Computed values

[MACE-MPA-0 (machine-learned potential)] magnesium germanium phosphide (MgGeP2) (#122): lowest optical phonon at the zone centre (negative if imaginary) = 105.0 cm⁻¹
[LDA] Ir2VZn (#123) (remark: doubtful: it includes the strain energy of another functional's geometry): formation energy = -0.37 eV per atom